Calculated properties

Within DFT-PBEsol, an InGaP2(110) slab in Pmn21, no. 31 (thickness t = 10.7 Å) is found to have a calculated minimum vertical band gap of 1.297 eV. In the lab, bulk Ga0.5In0.5P (alloy, F-43m) shows a band gap of 1.98 eV. Ba2SrHg3 in P-3m1, no. 164 was studied in DFT-PBEsol, where its average volume per atom equals 32.9 Å³ per atom. Within r2SCAN+D4, a sheet of BiSbTe3 in R3m (3 layers) (remark: doubtful) is found to have an E_vac − E_VBM of 4.86 eV. Within r2SCAN+D3(BJ), a two-dimensional crystal of magnesium chloride (MgCl2) in Pmma, no. 51 (layer count 2) is found to have a conduction band minimum below the vacuum level of 2.59 eV. Within HSE06@PBE, a two-dimensional crystal of Bi2BrI2Cl3 (remark: doubtful) is found to have a conduction band minimum below the vacuum level of 3.99 eV. MgZn5O6 in P3m1, no. 156 was studied in DFT-PBE, where its lattice parameter a equals 3.287 Å and its lattice parameter c equals 15.80 Å. The (010) surface of hafnium silicate (HfSiO4) in Cmmm, no. 65 (thickness t = 13.0 Å) was studied in SCAN, where its E_vac − E_VBM equals 7.59 eV. Al2B3As3P2 in Cm, no. 8 was studied in DFT-PBEsol, where its mixing energy relative to Al2B3P5 and Al2B3As5 in the Cm structure equals 21.65 meV/atom. The point defect Al_Si (site 1 of 2) in GeSi3O8 in P2/m, no. 10 (1-in-12 replacement) was studied in DFT-PBEsol, where its calculated widest gap in the density of states around E_F equals 3.872 eV and its calculated HOMO-LUMO gap equals 0.000 eV. The point defect B_Si in orthorhombic tridymite (silica) in C2221, no. 20 (1-in-12 replacement) was studied in DFT-HSE06, where its calculated widest gap in the density of states around E_F equals 6.133 eV, its calculated HOMO-LUMO gap equals 0.915 eV, its total spin magnetic moment of the cell equals 1 Bohr magnetons and its maximum site-projected spin moment equals 0.254 Bohr magnetons. Experiment gives undoped SiO2 (quartz, P3121) a band gap of 9.0 eV (approximate). a Ti6GaAl5(001) slab in C2/m, no. 12 (thickness t = 5.9 Å) was studied in r2SCAN+SOC (remark: doubtful: it includes the strain energy of another functional's geometry), where its specific surface energy equals 1.86 J/m^2. a BaSrTiSnO6(100) slab in I-4, no. 82 (thickness t = 11.3 Å) was studied in DFT-PBEsol, where its calculated E_g equals 2.50 eV.